DFT results

At the DFT-PBEsol level, a (112̄0)-oriented surface of KLiNb₂Se₄ (potassium lithium niobium selenide) (space group No. 164) (7.0 Å film) shows a mean NN distance of 2.607 Å, a distance between the top and bottom atomic planes of the slab of 6.782 Å and a minimum interatomic distance of 2.494 Å.

According to DFT-PBE, the (11-20) surface of 1H-CaAlSi (space group P-6m2) (16.8 Å film) has a mean NN distance of 2.697 Å, a distance between the top and bottom atomic planes of the slab of 15.29 Å and a minimum interatomic distance of 2.409 Å.

At the DFT-PBE level, an intermetallic WMo(0 0 1) slab (space group No. 74) (9.0 Å film) shows a mean NN distance of 2.676 Å, a distance between the top and bottom atomic planes of the slab of 6.630 Å and a minimum interatomic distance of 2.658 Å.

At the DFT-PBEsol level, an intermetallic CoNi(112̄0) slab (space group No. 166) (3.7 Å film) shows a mean NN distance of 2.320 Å, a distance between the top and bottom atomic planes of the slab of 2.298 Å and a minimum interatomic distance of 2.255 Å.

At the DFT-PBEsol level, a GaPO₄(1 0 0) slab (space group No. 82) (4.9 Å film) shows a mean NN distance of 1.582 Å, a distance between the top and bottom atomic planes of the slab of 4.327 Å and a minimum interatomic distance of 1.464 Å.

According to DFT-PBEsol, the (110) surface of RuCoNiAl (space group F-43m) (6.1 Å film) has a mean NN distance of 2.424 Å, a distance between the top and bottom atomic planes of the slab of 4.326 Å and a minimum interatomic distance of 2.373 Å.

At the DFT-PBEsol level, the (010) surface of ZrTiSi2 (space group P21/m) (7.4 Å film) shows a mean NN distance of 2.493 Å, a distance between the top and bottom atomic planes of the slab of 5.703 Å and a minimum interatomic distance of 2.369 Å.

At the DFT-PBEsol level, a sheet of WTiSe4 shows a mean NN distance of 2.526 Å, a thickness between the outermost atoms of 3.346 Å, a cell length b of 5.845 Å and a Se–neighbour distance averaged over the 3 closest atoms of 2.540 Å.

At the DFT-PBE level, a (0 0 1)-oriented surface of HfTiSi₄ (hafnium titanium silicide) (space group No. 13) (9.1 Å film) shows a mean NN distance of 2.530 Å, a distance between the top and bottom atomic planes of the slab of 7.933 Å and a minimum interatomic distance of 2.407 Å.

According to DFT-PBE, a L10 NiZn(1 1 0) slab (5.8 Å film) has a mean NN distance of 2.473 Å, a distance between the top and bottom atomic planes of the slab of 4.012 Å and a minimum interatomic distance of 2.417 Å.

At the rev-vdW-DF2 level, a sheet of rhombohedral graphite (C) (space group R-3m) (3 layers) shows a mean NN distance of 1.423 Å, a thickness between the outermost atoms of 6.647 Å and an average spacing between adjacent layers of 3.323 Å.

According to DFT-PBEsol, a Mg₂AsCl(112̄0) slab (space group No. 160) (10.9 Å film) has a mean NN distance of 2.568 Å, a distance between the top and bottom atomic planes of the slab of 8.046 Å and a minimum interatomic distance of 2.452 Å.

According to DFT-PBE, a (112̄0)-oriented surface of InScO₃ (indium scandium oxide) (space group No. 161) (5.5 Å film) has a mean NN distance of 2.042 Å, a distance between the top and bottom atomic planes of the slab of 4.584 Å and a minimum interatomic distance of 1.918 Å.

At the DFT-r2SCAN level, an ilmenite NaBiO₃(112̄0) slab (8.4 Å film) shows a mean NN distance of 2.109 Å, a distance between the top and bottom atomic planes of the slab of 7.740 Å and a minimum interatomic distance of 1.961 Å.

At the DFT-PBE level, an intermetallic Ni₂CuSn(1 0 0) slab (space group No. 40) (4.3 Å film) shows a mean NN distance of 2.520 Å, a distance between the top and bottom atomic planes of the slab of 2.655 Å and a minimum interatomic distance of 2.426 Å.

At the DFT-r2SCAN level, a (1 1 0)-oriented surface of VCoSi (vanadium cobalt silicide) (space group No. 216) (5.7 Å film) shows a mean NN distance of 2.259 Å, a distance between the top and bottom atomic planes of the slab of 3.727 Å and a minimum interatomic distance of 2.238 Å.